Simulation summary

Mn<sub>5</sub>ZnGa<sub>4</sub> in #123 | DFT (r2SCAN) | ρ: 7.30 g/cc | signed distance to the hull of all other phases (positive above): 11 meV/atom | E<sub>coh</sub> per atom: 3.10 eV atom⁻¹ | density of states at the Fermi level: 0.47 per eV per atom